First-principles data

compound  case  method  result
Sr + Mo system (two neutral atoms in free space)  lowest electronic state identified  scalar-relativistic r2SCAN  energy of the second-lowest electron configuration found relative to the lowest at r = 1.5 Å 0.45 eV; energy of the second-lowest electron configuration found relative to the lowest at r = 1.6 Å 0.70 eV; energy of the second-lowest electron configuration found relative to the lowest at r = 1.8 Å 0.73 eV; energy of the second-lowest electron configuration found relative to the lowest at r = 2 Å 0.07 eV; energy of the second-lowest electron configuration found relative to the lowest at r = 2.2 Å 0.40 eV; energy of the second-lowest electron configuration found relative to the lowest at r = 2.4 Å 0.37 eV
Nb + Hf system (two neutral atoms in free space)  lowest electronic state identified  scalar-relativistic r2SCAN  energy of the second-lowest electron configuration found relative to the lowest at r = 1.8 Å 0.51 eV; energy of the second-lowest electron configuration found relative to the lowest at r = 2 Å 0.39 eV; energy of the second-lowest electron configuration found relative to the lowest at r = 2.2 Å 0.13 eV
an isolated pair of neutral P and Ru atoms  lowest electronic state found  scalar-relativistic r2SCAN  energy of the second-lowest electron configuration found relative to the lowest at r = 1 Å 0.79 eV; energy of the second-lowest electron configuration found relative to the lowest at r = 1.1 Å 0.18 eV; energy of the second-lowest electron configuration found relative to the lowest at r = 1.2 Å 0.40 eV; energy of the second-lowest electron configuration found relative to the lowest at r = 1.3 Å 0.88 eV; energy of the second-lowest electron configuration found relative to the lowest at r = 1.4 Å 0.75 eV; energy of the second-lowest electron configuration found relative to the lowest at r = 1.5 Å 0.37 eV
Te + Os system (two neutral atoms in free space)  lowest electronic state identified  scalar-relativistic r2SCAN  energy of the second-lowest electron configuration found relative to the lowest at r = 0.45 Å 0.22 eV; energy of the second-lowest electron configuration found relative to the lowest at r = 0.5 Å 0.43 eV; energy of the second-lowest electron configuration found relative to the lowest at r = 0.6 Å 0.77 eV; energy of the second-lowest electron configuration found relative to the lowest at r = 0.7 Å 0.92 eV; energy of the second-lowest electron configuration found relative to the lowest at r = 0.8 Å 0.96 eV; energy of the second-lowest electron configuration found relative to the lowest at r = 1 Å 0.93 eV
O + V system (two neutral atoms in free space)  lowest electronic state identified  scalar-relativistic r2SCAN  energy of the second-lowest electron configuration found relative to the lowest at r = 0.2 Å 0.83 eV; energy of the second-lowest electron configuration found relative to the lowest at r = 0.25 Å 0.98 eV; energy of the second-lowest electron configuration found relative to the lowest at r = 0.5 Å 0.99 eV; energy of the second-lowest electron configuration found relative to the lowest at r = 0.6 Å 0.06 eV; energy of the second-lowest electron configuration found relative to the lowest at r = 0.7 Å 0.70 eV; energy of the second-lowest electron configuration found relative to the lowest at r = 0.8 Å 0.95 eV
Be + V system (two neutral atoms in free space)  lowest electronic state identified  scalar-relativistic r2SCAN  energy of the second-lowest electron configuration found relative to the lowest at r = 0.15 Å 0.82 eV; energy of the second-lowest electron configuration found relative to the lowest at r = 0.2 Å 0.14 eV; energy of the second-lowest electron configuration found relative to the lowest at r = 0.25 Å 0.04 eV; energy of the second-lowest electron configuration found relative to the lowest at r = 0.3 Å 0.37 eV; energy of the second-lowest electron configuration found relative to the lowest at r = 0.35 Å 0.94 eV; energy of the second-lowest electron configuration found relative to the lowest at r = 1.1 Å 0.99 eV
Mg + Ru system (two neutral atoms in free space)  lowest electronic state identified  scalar-relativistic r2SCAN  energy of the second-lowest electron configuration found relative to the lowest at r = 0.8 Å 0.13 eV; energy of the second-lowest electron configuration found relative to the lowest at r = 1.3 Å 0.23 eV; energy of the second-lowest electron configuration found relative to the lowest at r = 1.4 Å 0.70 eV; energy of the second-lowest electron configuration found relative to the lowest at r = 1.6 Å 0.80 eV; energy of the second-lowest electron configuration found relative to the lowest at r = 1.8 Å 0.37 eV; energy of the second-lowest electron configuration found relative to the lowest at r = 2 Å 0.20 eV
P + Nb system (two neutral atoms in free space)  lowest electronic state identified  scalar-relativistic r2SCAN  energy of the second-lowest electron configuration found relative to the lowest at r = 1.1 Å 0.36 eV; energy of the second-lowest electron configuration found relative to the lowest at r = 1.2 Å 0.18 eV; energy of the second-lowest electron configuration found relative to the lowest at r = 1.3 Å 0.35 eV; energy of the second-lowest electron configuration found relative to the lowest at r = 1.4 Å 0.34 eV; energy of the second-lowest electron configuration found relative to the lowest at r = 1.5 Å 0.15 eV; energy of the second-lowest electron configuration found relative to the lowest at r = 1.6 Å 0.24 eV
K + Br system (two neutral atoms in free space)  lowest electronic state identified  scalar-relativistic r2SCAN  energy of the second-lowest electron configuration found relative to the lowest at r = 1 Å 0.01 eV; energy of the second-lowest electron configuration found relative to the lowest at r = 1.1 Å 0.80 eV; energy of the second-lowest electron configuration found relative to the lowest at r = 1.2 Å 0.04 eV; energy of the second-lowest electron configuration found relative to the lowest at r = 1.3 Å 0.28 eV; energy of the second-lowest electron configuration found relative to the lowest at r = 1.5 Å 0.15 eV; energy of the second-lowest electron configuration found relative to the lowest at r = 1.6 Å 1 eV
V + Kr system (two neutral atoms in free space)  lowest electronic state identified  scalar-relativistic r2SCAN  energy of the second-lowest electron configuration found relative to the lowest at r = 2.4 Å 0.31 eV; energy of the second-lowest electron configuration found relative to the lowest at r = 2.6 Å 0.21 eV; energy of the second-lowest electron configuration found relative to the lowest at r = 2.8 Å 0.15 eV; energy of the second-lowest electron configuration found relative to the lowest at r = 3 Å 0.10 eV
Zn + La system (two neutral atoms in free space)  lowest electronic state identified  scalar-relativistic r2SCAN  energy of the second-lowest electron configuration found relative to the lowest at r = 1.5 Å 0.28 eV; energy of the second-lowest electron configuration found relative to the lowest at r = 1.6 Å 0.24 eV; energy of the second-lowest electron configuration found relative to the lowest at r = 1.8 Å 0.04 eV; energy of the second-lowest electron configuration found relative to the lowest at r = 2 Å 0.19 eV; energy of the second-lowest electron configuration found relative to the lowest at r = 2.2 Å 0.30 eV; energy of the second-lowest electron configuration found relative to the lowest at r = 2.4 Å 0.36 eV
O + Os system (two neutral atoms in free space)  lowest electronic state identified  scalar-relativistic r2SCAN  energy of the second-lowest electron configuration found relative to the lowest at r = 1.5 Å 0.15 eV